Simulation summary

Crystal  Case  Functional  Remark  Result
aqueous scission of the silicon–oxygen bond in Si(OH)<sub>2</sub>F-OSi(OH)<sub>3</sub> (a molecular model for SiO<sub>2</sub>) by HF in the presence of H<sub>3</sub>O⁺  microsolvated by 3 additional H2O, c(preassociated etchant) = 1 mol/L, associative path  PBE0-D3(BJ)/SMD//B3LYP-D4  this method missed its lab check  Gibbs free energy of the reactant complex relative to the separated reactants at 25 °C 17.6 kJ/mol; relative Gibbs energy of TS1 (Si-F bond forming and H transfer, 25 °C, separated reactants taken as zero) 39.0 kJ/mol; G<sub>rel</sub> of the 1st intermediate (adduct, T = 25 °C, referenced to separated reactants) 30.0 kJ/mol; relative free energy of the second transition structure (H transfer) at 25 °C, with the sum of the isolated reactants set to zero 32.3 kJ/mol; G<sub>rel</sub> of intermediate 2 (adduct, 25 °C, reference: reactants at infinite separation) 31.9 kJ/mol; free energy of the third transition state (Si-O bond breaking) with respect to the isolated reactants at 25 °C 39.6 kJ/mol
W-O bond breaking by H2O, with assistance from NH<sub>3</sub>, in the water-solvated WO<sub>2</sub>(OH)-OWO<sub>2</sub>OH cluster model of WO<sub>3</sub>  microsolvated by 3 additional H2O, c(etchant) = 1 mol/L, bond hydrolysis  LC-ωPBE-D3(BJ)/SMD//B3LYP-D4  this method missed its lab check; includes the metal's uptake of water; the metal may hold too few waters; forms with a further bridge, which can be much lower, were left out  Gibbs free energy of the reactant complex relative to the separated reactants at 25 °C -87.7 kJ/mol; Gibbs free energy of activation for W–O bond cleavage at 25 °C relative to the separated reactants -36.1 kJ/mol; G<sub>rel</sub> of the product complex (25 °C, reference: infinitely separated reactants) -49.4 kJ/mol
the aqueous oxidation of the Ge-H bond of GeF3-H by H2O2  3 further explicit waters, etchant at 1 mol/L, multistep oxidation  ωB97M-V/C-PCM//B3LYP-D4  this method missed its lab check  Gibbs free energy of the reactant complex relative to the separated reactants at 25 °C 41.8 kJ/mol; Gibbs energy of the first transition state relative to the separated reactants (2 Ge-O bonds form, 25 °C) 43.8 kJ/mol; G<sub>rel</sub> of the 1st intermediate (adduct, T = 25 °C, referenced to separated reactants) 7.5 kJ/mol; G<sub>rel</sub> of intermediate 2 (adduct, 25 °C, reference: reactants at infinite separation) 34.3 kJ/mol; G<sub>rel</sub> of the product complex (25 °C, reference: infinitely separated reactants) -375.2 kJ/mol
aqueous cleavage of the Ge-Si bond of GeH-Si at a corner of a ten-atom cage cut from silicon and capped with H, as on a (111) face, with Si elsewhere (a cluster model of SiGe) by OH⁻  reactants plus 3 explicit H2O, etchant conc. 1 M, direct non-adduct route  r2SCAN-D4/SMD//B3LYP-D4  this method missed its lab check  Gibbs free energy of the reactant complex relative to the separated reactants at 25 °C 28.7 kJ/mol; free energy at 25 °C of the bond-cleaved intermediate with a new group on the centre, relative to the isolated reactants 110.1 kJ/mol; relative free energy of the second transition structure (H transfer) at 25 °C, with the sum of the isolated reactants set to zero 112.0 kJ/mol; G<sub>rel</sub> of the product complex (25 °C, reference: infinitely separated reactants) 46.2 kJ/mol